According to DFT-PBEsol, a (1 1 0)-oriented surface of TiNbSi4 [F222, no. 22] (thickness t = 4.1 Å) has an average distance from each atom to its closest neighbor of 2.487 Å, a distance between the top and bottom atomic planes of the slab of 2.271 Å and a shortest interatomic distance of 2.453 Å.
At the DFT-PBEsol level, a sheet of ZrSnS2TeSe shows an average distance from each atom to its closest neighbor of 2.609 Å, a thickness between the outermost atoms of 3.375 Å, a cell parameter a of 7.456 Å, a unit-cell parameter b of 7.525 Å, a Se–neighbour distance averaged over the 3 closest atoms of 2.718 Å and a Te–neighbour distance averaged over the 3 closest atoms of 2.949 Å.